Simulation summary

Within r2SCAN+rVV10, AgScS<sub>2</sub> in P-3m1 is found to have a rigidity modulus of 24 GPa and an elastic modulus (E) of 65 GPa.
Within r2SCAN+U, KTP-type TlTiO(AsO<sub>4</sub>) is found to have a rigidity modulus of 42 GPa and an elastic modulus (E) of 106 GPa.
MgGa2O4 in Pnma was studied in r2SCAN, where its rigidity modulus equals 92 GPa and its elastic modulus (E) equals 238 GPa.
Within r2SCAN+U, Li<sub>5</sub>CuO<sub>3</sub> in P3m1 is found to have a rigidity modulus of 60 GPa and an elastic modulus (E) of 147 GPa.
Tb<sub>4</sub>MgAs<sub>4</sub>Te in I-4 was studied in r2SCAN, where its rigidity modulus equals 49 GPa and its elastic modulus (E) equals 120 GPa.
GaAl<sub>6</sub>Sb<sub>7</sub> in R3 was studied in r2SCAN, where its rigidity modulus equals 33 GPa and its elastic modulus (E) equals 82 GPa.
Cs<sub>2</sub>(NO<sub>3</sub>)Cl in Pnma was studied in r2SCAN+rVV10, where its rigidity modulus equals 8 GPa and its elastic modulus (E) equals 20 GPa.
Within r2SCAN, RaGaSi5 in Pnma is found to have a rigidity modulus of 63 GPa and an elastic modulus (E) of 147 GPa.
Within r2SCAN, HfTa<sub>2</sub>Nb<sub>5</sub> in R3m is found to have a rigidity modulus of 42 GPa and an elastic modulus (E) of 115 GPa.
Na<sub>4</sub>Ca<sub>2</sub>N in P-3m1 was studied in r2SCAN+rVV10, where its rigidity modulus equals 8 GPa and its elastic modulus (E) equals 20 GPa.
Within r2SCAN, Ti<sub>2</sub>WC<sub>3</sub> in P-3m1 is found to have a rigidity modulus of 220 GPa and an elastic modulus (E) of 531 GPa.
Ag2ZnSiTe4 in I-4 was studied in r2SCAN+rVV10, where its rigidity modulus equals 17 GPa and its elastic modulus (E) equals 45 GPa.
Within r2SCAN+rVV10, CsSrH<sub>3</sub> in Pm-3m is found to have a rigidity modulus of 16 GPa and an elastic modulus (E) of 39 GPa.
Ba<sub>3</sub>AlSb<sub>3</sub> in Cmce was studied in r2SCAN+rVV10, where its rigidity modulus equals 18 GPa and its elastic modulus (E) equals 45 GPa.
SnGeO<sub>3</sub> in R-3 was studied in r2SCAN+rVV10, where its rigidity modulus equals 34 GPa and its elastic modulus (E) equals 83 GPa.
Within r2SCAN, π-ytterbium orthoborate is found to have a rigidity modulus of 105 GPa and an elastic modulus (E) of 263 GPa.
LiGa<sub>2</sub>SnSb in R3m was studied in r2SCAN+rVV10, where its rigidity modulus equals 36 GPa and its elastic modulus (E) equals 87 GPa.
Within r2SCAN+U, CaGdTiMoO6 in P21 is found to have a rigidity modulus of 76 GPa and an elastic modulus (E) of 195 GPa.
Within r2SCAN+U, Sr2NbVO6 in I4/m is found to have a rigidity modulus of 94 GPa and an elastic modulus (E) of 238 GPa.
CaZn<sub>3</sub>O<sub>4</sub> in Pmn2<sub>1</sub> was studied in r2SCAN, where its rigidity modulus equals 27 GPa and its elastic modulus (E) equals 75 GPa.
Within r2SCAN, PtIr<sub>2</sub>TeSe<sub>5</sub> in Pnma is found to have a rigidity modulus of 38 GPa and an elastic modulus (E) of 97 GPa.
Al<sub>2</sub>Si<sub>2</sub>O<sub>7</sub> in P-1 was studied in r2SCAN, where its rigidity modulus equals 89 GPa and its elastic modulus (E) equals 224 GPa.
ZnCo<sub>3</sub>S<sub>4</sub> in I-42m was studied in r2SCAN, where its rigidity modulus equals 35 GPa and its elastic modulus (E) equals 92 GPa.
Within r2SCAN, CaAg<sub>2</sub>Si<sub>2</sub> in Pmma is found to have a rigidity modulus of 34 GPa and an elastic modulus (E) of 89 GPa.